Relaxed structures from a DFT study of randomly placed interstitial O atoms in CoSi (P213); 6.2 per 100 lattice sites, begun with parallel moments

They can include metastable forms, forms that only their symmetry keeps from distorting, and reference structures, such as a clean host or a free molecule. Many lattices were held, and may come from another functional. Learned potentials proposed many of the starting structures, and made any amorphous part.

A periodic cell (96 Co, 12 O and 96 Si atoms, net moment 0.9 μB), relaxed in PBEsol with the lattice free:
204
Lattice="0.0856 -8.903 -8.944 0.0392 -8.949 8.99 -13.5043 0.0934 0.0348" pbc="T T T"
Co -8.186 -8.165 -8.205
Co -3.76 -8.243 -8.23
Co -12.829 -8.145 -8.198
Co -9.65 -10.12 -7.372
Si -5.949 -8.181 -7.383
Si -1.503 -8.18 -7.351
Co -5.014 -10.459 -7.328
Si -10.286 -8.025 -7.267
O -11.93 -8.118 -6.657
Co -7.348 -9.549 -6.007
Co -2.816 -9.532 -6.027
Si -3.71 -7.369 -6.017
Si -8.183 -7.297 -5.936
Co -11.836 -9.776 -5.83
Si -12.789 -7.03 -5.642
Co -5.964 -11.76 -5.153
Co -1.538 -11.749 -5.157
Si -5.1 -9.602 -5.2
Si -0.612 -9.646 -5.153
Co -6.003 -7.308 -5.179
Si -5.057 -5.223 -5.185
Si -9.636 -9.462 -5.073
Co -1.479 -7.364 -5.086
Si -9.604 -5.089 -5.072
Si -0.662 -5.124 -5.12
Co -10.36 -7.179 -4.898
Co -10.714 -11.808 -4.817
Co -3.721 -12.699 -3.871
Co -8.252 -12.689 -3.761
Co -12.979 -12.585 -3.8
Si -2.863 -10.413 -3.806
Co -3.763 -8.236 -3.834
Si -2.843 -6.036 -3.758
Si -7.399 -10.439 -3.748
Co -12.763 -8.215 -3.732
Co -8.204 -8.167 -3.735
Si -7.348 -5.929 -3.732
Co -12.759 -3.761 -3.74
Co -8.254 -3.763 -3.703
Si -11.963 -10.402 -3.639
Si -11.816 -5.897 -3.641
Co -3.559 -3.905 -3.597
Si -5.946 -8.276 -3.159
Si -5.935 -12.759 -3.116
Co -5.01 -10.603 -2.993
Co -0.624 -14.927 -2.881
Si -1.513 -12.642 -2.945
Co -0.624 -10.486 -2.864
Co -9.619 -10.383 -2.903
Si -1.443 -8.218 -2.937
Si -10.458 -8.144 -2.858
Co -0.524 -6.067 -2.871
Co -5.087 -5.945 -2.937
Si -10.483 -3.702 -2.853
O -11.021 -14.139 -2.84
Si -10.511 -12.486 -2.792
Co -9.564 -5.92 -2.819
Si -6.019 -3.752 -2.84
Si -1.354 -3.847 -2.849
Co -2.848 -13.938 -1.597
Si -3.64 -11.818 -1.609
Co -7.676 -9.627 -1.582
Co -2.805 -9.528 -1.622
Si -3.647 -7.281 -1.621
Co -7.381 -5.055 -1.576
Co -2.743 -5.143 -1.551
Si -12.784 -11.798 -1.484
Si -8.384 -11.815 -1.486
Co -11.859 -9.5 -1.544
O -6.055 -8.613 -1.463
Si -12.721 -7.316 -1.495
Si -8.29 -7.288 -1.504
Co -11.831 -5.035 -1.502
Si -12.683 -2.889 -1.462
Si -8.27 -2.862 -1.46
Co -7.679 -14.025 -1.426
O -5.995 -13.137 -1.404
Si -3.55 -3.003 -1.359
Si -8.203 -16.26 -1.314
Co -12.013 -14.012 -1.223
O -0.231 -16.999 -0.789
Si -0.598 -9.626 -0.756
Si -4.901 -14.258 -0.663
Si -0.714 -14.078 -0.657
Si -4.922 -9.691 -0.741
Si -9.76 -9.578 -0.662
Co -1.477 -7.307 -0.682
Si -0.576 -5.182 -0.677
Si -9.625 -5.111 -0.687
Si -5.103 -4.995 -0.729
Si -0.568 -0.891 -0.683
Co -5.952 -16.283 -0.605
Co -1.805 -16.067 -0.611
Co -10.61 -11.815 -0.614
Co -1.489 -11.793 -0.634
Co -10.584 -7.246 -0.627
Co -5.993 -6.971 -0.59
Co -1.457 -2.958 -0.57
Co -10.504 -2.815 -0.589
Co -6.086 -2.824 -0.56
Si -5.16 -0.7 -0.6
Si -9.712 -0.593 -0.636
Co -10.526 -16.197 -0.47
Si -9.697 -14.058 -0.492
Co -6.112 -11.52 -0.495
Si -2.934 -10.437 0.479
Co -3.771 -8.06 0.48
Si -7.603 -10.351 0.625
Co -8.455 -8.16 0.594
Co -8.206 -3.817 0.61
Co -12.777 -12.678 0.712
Co -3.708 -12.673 0.655
Si -11.916 -10.389 0.713
Co -12.838 -8.211 0.657
Si -11.946 -5.976 0.741
Si -7.419 -5.887 0.689
Si -2.868 -5.898 0.667
Co -3.76 -3.769 0.704
Co -12.753 -3.738 0.73
Si -2.895 -1.484 0.733
Si -2.886 -14.882 0.838
Si -7.366 -14.844 0.776
Co -8.326 -12.619 0.758
Si -11.926 -1.485 0.755
Si -7.471 -1.504 0.789
Si -11.921 -14.842 0.864
Si -5.785 -7.986 1.342
Si -10.511 -3.921 1.383
Si -1.411 -12.768 1.535
Si -6.004 -12.571 1.514
Co -4.904 -10.469 1.505
Si -10.597 -8.158 1.522
Si -1.584 -7.983 1.477
Co -5.088 -14.865 1.59
Si -10.555 -12.652 1.587
Co -0.387 -10.75 1.648
Co -9.786 -10.472 1.586
Co -9.629 -6.015 1.601
Co -0.585 -5.978 1.595
Co -5.023 -5.893 1.587
Si -5.973 -3.734 1.556
Si -1.479 -3.742 1.568
Co -0.642 -1.567 1.568
Co -0.573 -14.989 1.684
Co -9.534 -14.864 1.73
O -1.922 -9.678 1.661
Co -7.024 -9.253 2.397
O -9.794 -2.876 2.563
Si -8.026 -7.329 2.724
Si -3.444 -11.886 2.775
Co -11.945 -9.493 2.941
Si -12.851 -7.395 2.906
Si -3.67 -7.351 2.866
Co -11.899 -5.054 2.887
Co -7.387 -5.125 2.938
Co -2.866 -5.061 2.864
Si -8.09 -2.931 2.876
Si -3.757 -2.893 2.932
Co -2.716 -14.129 2.952
Co -11.791 -13.974 3.036
Co -7.282 -14.008 2.962
Si -8.458 -12.002 2.961
Si -12.839 -2.924 2.987
Si -12.69 -11.852 3.079
Co -2.875 -9.745 3.292
Si -5.153 -9.391 3.472
Co -6.289 -11.596 3.616
O -7.78 -10.439 3.621
Co -1.527 -7.364 3.743
Si -5.127 -5.127 3.731
Si -9.952 -9.677 3.842
O -9.056 -8.209 3.817
Co -5.977 -7.264 3.827
Si -9.666 -5.228 3.819
Si -0.78 -5.123 3.756
O -4.681 -12.413 3.872
Co -1.445 -11.884 3.924
Co -10.554 -11.845 3.927
Si -0.595 -9.698 3.898
Co -10.771 -7.256 3.898
O -4.115 -9.945 4.78
Si -12.241 -5.894 4.966
Co -12.842 -8.17 5.23
Co -3.756 -8.041 5.152
Si -7.405 -5.964 5.241
Si -2.898 -5.946 5.152
Si -11.948 -10.418 5.272
Si -7.751 -10.474 5.358
Si -2.657 -10.736 5.496
Co -8.332 -8.223 5.601
O -6.253 -9.79 5.809
Si -1.592 -8.186 5.948
Co -5.057 -6.048 5.923
Si -6.081 -8.029 6.021
Co -9.758 -10.426 6.109
Si -10.564 -8.196 6.145
Co -9.502 -6.152 6.084
Co -0.52 -10.576 6.179
Co -4.814 -10.831 6.423
Si -12.565 -7.289 7.284
Si -3.87 -7.489 7.389
Co -11.784 -9.638 7.473
Co -2.754 -9.562 7.466
Co -7.424 -9.591 7.616

A periodic cell (96 Co, 12 O and 96 Si atoms, net moment 1.2 μB), relaxed in PBEsol with the lattice free:
204
Lattice="4.51 -8.9697 4.4513 13.4275 4.4439 0.0204 -0.0096 4.5341 13.4618" pbc="T T T"
Si 10.395 3.045 0.593
Co 5.366 0.496 0.944
Co 8.376 2.76 1.507
Co 3.813 -1.568 1.56
Si 7.602 0.536 1.623
Si 2.853 0.584 1.583
Si 11.964 0.62 1.555
Co 13.018 2.781 1.758
Si 5.184 -2.925 2.927
Co 1.663 -0.734 2.919
Co 10.519 -0.694 2.916
Co 15.042 -0.714 2.878
Si 9.741 1.498 2.929
Co 10.615 3.828 2.855
Si 9.624 -3.012 3.025
Co 6.115 -0.77 2.985
Si 14.209 1.411 2.971
Si 5.243 1.363 3.135
Si 8.221 -5.137 3.532
Si 3.754 -5.137 3.732
Co 11.832 -2.943 3.738
Si 8.496 3.582 3.685
Si 12.768 3.593 3.74
Co 2.93 -2.925 3.789
Co 16.341 -2.888 3.826
Si 3.799 -0.763 3.819
Si 12.728 -0.767 3.762
Co 7.409 1.508 3.821
Co 11.848 1.465 3.798
Co 7.391 -2.962 3.865
Si 8.274 -0.744 3.85
Co 2.859 1.508 3.952
O 9.276 -5.551 4.838
Co 0.686 0.376 4.94
Si 5.861 -5.91 5.027
Co 14.084 -3.822 5.103
Co 5.073 -3.723 5.064
Si 1.624 -1.623 5.14
Si 14.99 -1.597 5.145
Co 14.139 0.538 5.089
Si 10.538 2.863 5.145
Co 5.16 -8.266 5.161
Si 6.008 -1.54 5.213
Si 10.503 -1.536 5.228
Co 5.111 0.582 5.224
Co 9.58 0.68 5.178
Si 5.913 2.916 5.175
Co 9.655 -3.608 5.292
Si 10.706 -6.328 5.462
Si 11.874 4.891 5.634
Co 8.117 2.978 5.728
Si 11.884 -3.865 5.812
Si 11.872 0.635 5.937
Co 12.838 2.682 5.93
Si 3.026 -3.832 5.977
Si 16.455 -3.731 6.042
Co 12.794 -1.644 6.024
Co 3.917 -6.039 6.083
O 7.087 -5.276 6.094
Si 7.329 -3.551 6.051
Co 3.842 -1.644 6.108
Co 8.272 -1.499 6.121
Si 2.968 0.625 6.08
Si 7.378 0.735 6.066
O 0.534 1.871 6.068
Co 3.787 2.861 6.171
Co 8.445 -6.53 6.279
Si 14.408 1.451 7.191
Co 15.176 -0.788 7.267
Co 10.552 -0.628 7.337
Co 10.547 3.997 7.322
O 12.171 4.955 7.341
Si 5.251 -7.451 7.428
Si 5.187 -2.991 7.445
Si 14.245 -2.963 7.353
Co 1.669 -0.784 7.38
Co 6.036 -0.669 7.393
Si 9.47 1.373 7.436
O 9.007 3.086 7.388
Co 6.014 3.804 7.36
Co 10.206 -5.248 7.48
O 11.858 -4.273 7.504
Si 9.587 -2.888 7.48
Si 5.139 1.501 7.461
Co 5.973 -5.227 7.729
Si 0.76 1.892 7.775
Si 12.934 -0.882 8.159
O 13.176 0.819 8.23
Co 11.578 1.805 8.245
Si 12.982 3.608 8.165
Si 3.767 -5.161 8.328
Co 2.929 -2.906 8.322
Co 7.342 -2.901 8.318
Co 16.354 -2.89 8.255
Si 3.796 -0.715 8.279
Si 8.197 -0.709 8.298
Si 3.796 3.829 8.287
Si 8.214 -5.268 8.436
Co 7.203 1.46 8.406
Co 2.919 1.612 8.36
Co 11.793 -2.703 8.486
Si 7.947 3.827 8.52
Co 11.838 6.389 8.474
Co 14.143 -3.814 9.543
Co 9.582 -3.785 9.629
Si 14.958 -1.523 9.637
Co 9.571 0.658 9.616
Si 10.439 3.05 9.616
Co 14.154 5.135 9.635
Co 9.592 5.206 9.582
Co 5.141 -3.773 9.676
Si 6.013 -1.521 9.671
Si 10.463 -1.435 9.663
Co 5.092 0.623 9.674
Si 5.927 2.873 9.679
Si 15.034 2.941 9.699
Si 6.133 -5.888 9.834
Si 1.587 3.047 9.797
Co 14.186 0.72 9.874
Co 12.802 -1.503 10.448
Si 11.978 5.218 10.414
Si 11.913 -3.769 10.468
Si 7.451 -3.719 10.501
Co 8.318 -1.528 10.524
Si 7.4 0.697 10.536
Si 2.954 0.757 10.515
Si 11.823 0.833 10.464
Co 12.82 2.935 10.457
Co 3.84 -1.514 10.553
Co 16.973 -1.362 10.578
Si 16.371 0.798 10.555
Co 8.304 2.877 10.57
Co 3.784 3.007 10.591
Si 7.496 5.082 10.606
Co 12.825 7.354 10.665
Co 10.743 3.856 11.612
Si 9.735 -2.944 11.829
Co 10.557 -0.642 11.832
Si 9.671 1.521 11.834
Co 6.091 3.688 11.803
Si 5.169 -2.868 11.868
Si 14.091 -2.842 11.909
Co 6.055 -0.667 11.89
Co 14.939 -0.618 11.915
Si 5.169 1.525 11.889
Si 14.164 1.652 11.916
Co 1.587 3.907 11.949
Co 15.056 3.862 11.861
Si 14.166 6.002 11.939
Si 9.823 6.094 11.92
Co 6.132 -4.943 11.979
Si 12.719 -0.522 12.458
Co 7.589 -2.832 12.579
Co 11.866 -2.927 12.731
Si 3.794 -0.636 12.74
Si 8.279 -0.648 12.697
Si 17.169 -0.559 12.708
Co 11.815 1.738 12.674
Si 12.809 3.769 12.708
Co 11.947 5.828 12.678
Co 2.906 1.612 12.783
Co 7.363 1.58 12.776
Co 16.351 1.698 12.768
Si 3.895 3.692 12.809
O 4.327 5.473 12.824
Si 8.033 3.73 12.903
Co 7.408 5.98 12.895
O 9.736 3.813 13.167
O 12.063 7.461 13.64
Si 10.494 -1.547 14.018
Co 9.63 0.697 14.027
Co 9.678 -3.828 14.093
O 6.504 -2.979 14.138
Si 6.048 -1.298 14.128
Co 5.109 0.748 14.097
Co 14.256 0.891 14.06
Si 1.575 3.01 14.14
Co 14.122 5.125 14.13
Co 4.912 -3.913 14.15
Si 14.977 -1.47 14.207
O 12.747 -0.311 14.181
Si 6.024 2.876 14.232
Si 15.019 3.033 14.156
Co 9.806 5.432 14.188
Si 10.461 2.819 14.358
Si 7.433 0.723 14.939
Co 3.847 -1.476 15.018
Co 8.455 -1.472 14.988
Si 2.947 0.774 14.975
Si 16.301 0.843 14.982
Si 11.753 0.865 14.953
Co 12.742 2.915 15.014
Si 7.644 -3.718 15.193
Co 12.774 -1.836 15.234
Co 8.236 2.807 15.207
Si 10.014 -2.861 16.153
Co 10.63 -0.611 16.186
Co 14.923 -0.503 16.237
Co 6.015 -0.539 16.281
Si 5.106 -2.825 16.387
Si 14.115 1.615 16.374
Si 17.279 -0.421 16.978
Si 12.714 -0.702 17.212
Co 7.112 -2.725 17.282

A periodic cell (96 Co, 12 O and 96 Si atoms, net moment 1.8 μB), relaxed in PBEsol with the lattice free:
204
Lattice="-0.0174 -8.9762 -8.92 -0.0037 -8.9488 8.8928 -13.54 -4.4969 -0.017" pbc="T T T"
Si -3.154 -10.486 -8.311
Co -12.906 -12.85 -8.225
Si -10.616 -12.807 -7.346
Si -6.377 -12.523 -7.323
Co -9.774 -10.589 -7.295
Co -5.259 -10.476 -7.325
Si -1.512 -8.287 -7.317
Co -0.463 -10.544 -7.097
Si -3.758 -7.494 -6.054
Co -11.901 -14.112 -6.013
Co -7.494 -14.118 -6.048
Si -12.823 -11.963 -5.983
Si -3.743 -11.889 -6.026
Co -2.905 -9.636 -6.041
Si -8.427 -11.973 -5.929
Co -7.493 -9.902 -5.859
Si -9.757 -14.185 -5.164
Si -5.251 -14.181 -5.202
Co -6.082 -11.93 -5.151
Si -5.265 -9.702 -5.163
Co -10.632 -11.883 -5.143
Co -1.595 -11.872 -5.066
Si -9.746 -9.699 -5.148
Si -0.759 -9.66 -5.062
Co -1.58 -7.414 -5.071
Co -6.061 -7.271 -5.051
Si -3.157 -6.07 -3.975
Co -12.822 -12.85 -3.905
Co -3.902 -12.774 -3.868
Co -12.867 -8.339 -3.854
Co -3.99 -8.33 -3.92
Co -12.868 -17.22 -3.773
Si -11.993 -14.996 -3.771
Si -7.505 -14.97 -3.8
Si -2.928 -14.801 -3.818
Co -8.367 -12.839 -3.83
Si -11.862 -10.477 -3.82
Si -3.016 -10.535 -3.797
Co -8.386 -8.363 -3.812
Si -7.478 -10.598 -3.727
Si -10.577 -17.237 -2.989
Co -5.162 -15.047 -2.976
Si -6.071 -12.786 -2.994
Si -10.498 -12.725 -3.022
Si -1.601 -12.734 -2.957
Si -10.555 -8.251 -2.958
Si -6.111 -8.286 -2.959
Co -5.233 -6.029 -2.99
Si -1.551 -3.743 -3.004
Co -9.671 -15.019 -2.921
Co -0.542 -14.921 -2.854
Co -9.659 -10.575 -2.911
Co -5.201 -10.599 -2.936
Co -0.748 -10.516 -2.869
Co -0.331 -6.215 -2.933
Si -1.325 -8.255 -2.833
O -2.031 -5.438 -2.842
O -3.005 -8.188 -2.207
Co -11.813 -13.919 -1.766
Co -2.875 -14.17 -1.662
Co -11.938 -18.615 -1.606
Co -7.29 -18.36 -1.627
Si -13.104 -16.668 -1.571
Si -8.296 -16.341 -1.632
Co -7.433 -14.107 -1.649
Si -3.856 -12.029 -1.589
Si -12.576 -11.868 -1.568
Si -8.345 -11.94 -1.585
Co -11.803 -9.596 -1.638
Co -7.48 -9.639 -1.635
Si -12.777 -7.471 -1.592
Si -8.38 -7.461 -1.569
Co -7.504 -5.196 -1.575
Si -3.566 -2.91 -1.572
Si -3.869 -16.379 -1.524
Co -3.055 -9.972 -1.434
Si -4.095 -7.22 -1.287
Co -3.289 -5.164 -1.344
O -12.012 -15.536 -0.874
Si -5.23 -14.264 -0.87
Co -10.401 -16.49 -0.803
Si -9.694 -14.118 -0.757
Co -6.209 -11.913 -0.766
Si -5.349 -9.791 -0.758
Si -0.741 -9.652 -0.757
Si -5.421 -5.272 -0.774
Co -1.399 -3.222 -0.847
Si -5.293 -18.53 -0.674
Co -1.577 -16.394 -0.695
Co -6.153 -16.32 -0.652
Si -0.746 -14.219 -0.654
Si -9.71 -9.662 -0.746
Co -10.638 -7.384 -0.68
Co -6.244 -7.424 -0.682
Co -1.049 -7.28 -0.694
Si -9.808 -5.256 -0.681
Si -0.426 -5.173 -0.743
Co -1.614 -11.93 -0.644
Co -10.527 -11.832 -0.639
Si -10.021 -18.706 -0.505
Co -6.565 -2.722 -0.503
O -1.432 -1.59 0.22
Co -3.852 -13.109 0.392
Co -8.566 -17.255 0.46
O -2.527 -7.628 0.541
Co -3.779 -17.288 0.632
Si -7.572 -14.979 0.624
Co -12.746 -12.892 0.614
Co -8.385 -12.786 0.624
Si -7.614 -10.521 0.63
Co -4.171 -8.534 0.642
Co -8.456 -8.316 0.61
Si -12.062 -19.56 0.732
Co -12.957 -17.445 0.75
Si -2.905 -15.092 0.668
Si -11.89 -10.488 0.666
Co -12.788 -8.295 0.669
Si -7.594 -6.077 0.712
Si -11.965 -6.033 0.715
Si -2.609 -5.857 0.668
Co -8.477 -3.905 0.694
Co -3.457 -3.69 0.741
Si -7.657 -19.373 0.791
Si -12.025 -15.098 0.824
Si -2.85 -10.405 0.757
O -5.217 -4.547 0.776
Si -6.139 -13.047 1.109
Co -5.112 -15.183 1.393
Si -10.662 -17.192 1.533
Co -9.784 -15.048 1.472
Si -10.556 -12.77 1.492
Si -1.532 -12.799 1.524
O -3.995 -11.576 1.459
Co -5.606 -10.468 1.521
Co -0.677 -10.527 1.543
Si -6.266 -8.274 1.485
Si -10.573 -8.246 1.509
Si -5.918 -17.218 1.55
Co -0.676 -15.11 1.596
Co -9.713 -10.55 1.554
Si -1.241 -8.244 1.594
Co -9.728 -6.089 1.579
Co -0.431 -5.951 1.585
Si -1.387 -3.756 1.643
Co -5.302 -6.246 1.685
O -7.605 -17.205 2.036
Co -2.825 -14.182 2.822
O -6.04 -13.037 2.812
Co -11.911 -9.57 2.846
Co -7.568 -9.574 2.844
Co -11.928 -18.602 2.859
Si -12.863 -16.418 2.913
Co -11.926 -14.113 2.884
Co -7.739 -14.131 2.891
Si -12.704 -11.897 2.86
Si -8.407 -11.843 2.943
Co -2.798 -9.474 2.934
Si -8.381 -7.406 2.902
Si -3.855 -7.44 2.865
Co -2.906 -5.226 2.872
Si -12.756 -7.435 2.988
Si -8.467 -16.184 3.137
Si -3.737 -11.554 3.147
Si -5.033 -14.257 3.517
Si -5.325 -9.543 3.611
Co -1.342 -7.313 3.557
Si -0.64 -14.192 3.705
Si -9.773 -9.62 3.681
Co -10.654 -16.342 3.788
Si -9.823 -14.092 3.788
Co -10.644 -11.878 3.774
Co -1.55 -11.843 3.78
Si -0.645 -9.648 3.76
Co -10.615 -7.366 3.798
Co -6.235 -7.329 3.767
Si -0.652 -5.118 3.771
Co -6.167 -11.556 3.926
Co -3.899 -12.747 4.908
Co -4.072 -8.411 5.012
Co -8.396 -8.261 5.046
Si -12 -14.994 5.13
Si -7.525 -14.968 5.131
Co -12.85 -12.775 5.072
Si -12.015 -10.462 5.068
Si -7.519 -10.361 5.144
O -2.478 -7.5 5.088
Co -8.357 -12.713 5.153
Si -2.926 -10.434 5.184
Co -9.842 -10.52 5.732
Si -6.087 -12.872 5.776
Co -5.2 -10.33 5.944
Si -6.101 -8.16 5.908
Co -9.704 -15.018 6.006
Si -10.61 -12.733 5.976
Co -0.663 -10.477 6.007
Si -1.331 -8.236 6.126
O -5.342 -11.904 7.05
Co -3.106 -9.532 7.246
Co -11.972 -14.129 7.295
O -8.839 -10.391 7.342
Si -8.554 -12.112 7.41
Si -12.784 -11.862 7.356
Si -0.597 -9.486 8.074
Co -10.768 -12.009 8.335
